Calculated properties

Formula & Symmetry & Case & Theory & Result \\
\hline
intermetallic Fe2PtPd & P4/mmm & (110) slab, 3.8 Å film & DFT (PBEsol) & mean distance to the nearest neighbour 2.522 Å; distance between the film's outermost nuclei 1.892 Å; shortest distance between two atoms 2.448 Å \\
neodymium aluminum germanide NdAl2Ge2 & P-3m1 & (11-20) slab, 6.3 Å film & DFT (PBEsol) & mean distance to the nearest neighbour 2.622 Å; distance between the film's outermost nuclei 4.579 Å; shortest distance between two atoms 2.510 Å \\
yttrium aluminum nitride Y6Al2N & Fm-3m & (111) slab, 5.5 Å film & r2SCAN meta-GGA & mean distance to the nearest neighbour 2.566 Å; distance between the film's outermost nuclei 2.869 Å; shortest distance between two atoms 2.380 Å \\
ordered Ga0.8Al0.2As & Cm & (010) slab, 6.0 Å film & r2SCAN meta-GGA & mean distance to the nearest neighbour 2.439 Å; distance between the film's outermost nuclei 4.480 Å; shortest distance between two atoms 2.422 Å \\
PoSbBr & P3m1 & nanosheet, 4 layers & r2SCAN+D3(BJ) & mean distance to the nearest neighbour 3.041 Å; height between the outermost atoms 23.30 Å; mean spacing of the layers 6.580 Å \\
calcium zirconium oxide Ca2ZrO4 & Pbam & (100) slab, 11.4 Å film & HSE06 hybrid DFT & mean distance to the nearest neighbour 2.136 Å; distance between the film's outermost nuclei 10.77 Å; shortest distance between two atoms 1.947 Å \\
intermetallic Zr3Ti2Zn & P4/mmm & (110) slab, 8.6 Å film & r2SCAN meta-GGA & mean distance to the nearest neighbour 2.852 Å; distance between the film's outermost nuclei 6.619 Å; shortest distance between two atoms 2.827 Å \\
Cu6Al & R-3m & (11-20) surface, 3.9 Å film & r2SCAN meta-GGA & mean distance to the nearest neighbour 2.434 Å; distance between the film's outermost nuclei 3.038 Å; shortest distance between two atoms 2.346 Å \\
zirconium niobium carbide ZrNb3C3 & R3m & (11-20) slab, 6.3 Å film & r2SCAN meta-GGA & mean distance to the nearest neighbour 2.089 Å; distance between the film's outermost nuclei 5.098 Å; shortest distance between two atoms 1.998 Å \\
SrAgBi & Pnma & (001) surface, 12.7 Å film & DFT (PBEsol) & mean distance to the nearest neighbour 3.010 Å; distance between the film's outermost nuclei 11.51 Å; shortest distance between two atoms 2.842 Å \\
Co3Al & P-6m2 & (11-20) surface, 5.1 Å film & DFT (PBEsol) & mean distance to the nearest neighbour 2.353 Å; distance between the film's outermost nuclei 4.304 Å; shortest distance between two atoms 2.305 Å \\
intermetallic Sc2PdCu2 & - & (110)-oriented slab, about 12 Å thick (on the ordered crystal's own axes), with Au for the outermost Cu & DFT (PBEsol) & mean distance to the nearest neighbour 2.680 Å; height between the outermost atoms 9.577 Å; distance from a replaced site to the nearest atom of the rest of the film 2.684 Å \\
intermetallic Sc3Co2Zn & P4/mmm & (101) slab, 8.9 Å film & r2SCAN meta-GGA & mean distance to the nearest neighbour 2.613 Å; distance between the film's outermost nuclei 7.596 Å; shortest distance between two atoms 2.438 Å \\
intermetallic AgCu2Al & Pmmn & (100) slab, 12.9 Å film & r2SCAN meta-GGA & mean distance to the nearest neighbour 2.595 Å; distance between the film's outermost nuclei 10.98 Å; shortest distance between two atoms 2.552 Å \\
scandium hafnium titanium antimonide ScHfTi2Sb2 & I4mm & (100) slab, 5.9 Å film & r2SCAN meta-GGA & mean distance to the nearest neighbour 2.823 Å; distance between the film's outermost nuclei 4.269 Å; shortest distance between two atoms 2.700 Å \\
Ru2RhAl3 & P-3m1 & (10-10) surface, 18.2 Å film & r2SCAN meta-GGA & mean distance to the nearest neighbour 2.547 Å; distance between the film's outermost nuclei 16.90 Å; shortest distance between two atoms 2.485 Å \\
Ti3VCN3 & R3m & (11-20) slab, 4.4 Å film & r2SCAN meta-GGA & mean distance to the nearest neighbour 2.009 Å; distance between the film's outermost nuclei 3.051 Å; shortest distance between two atoms 1.943 Å \\